Calculated properties

crystal & symmetry & system & functional & result \\
\hline
Y4SnPTe2 & P2/m & - & DFT (LDA) & near-Fermi-level density of states (DOS, window half-width ≈ 0.2 eV) 0.316 states/eV per atom \\
germanium monoselenide (GeSe) & P63/mmc & (10-10)-plane biaxial strain: -2.4% & OFR2 & near-Fermi-level density of states (DOS, window half-width ≈ 0.2 eV) 0.208 states/eV per atom; average vF 4.475 10⁵ m/s; energy relative to the unstrained structure 8.748 meV atom⁻¹; avg. in-plane stress (+ = tension) -2.909 GPa \\
MgLuNi2P2 & P-3m1 & - & PBEsol+U & near-Fermi-level density of states (DOS, window half-width ≈ 0.2 eV) 0.436 states/eV per atom \\
FeCoPt4Ni4 & P4mm & - & HSE12s & near-Fermi-level density of states (DOS, window half-width ≈ 0.2 eV) 0.280 states/eV per atom; spin polarisation of the electronic states near the Fermi level -30.41 %; largest on-site spin moment 3.625 μB \\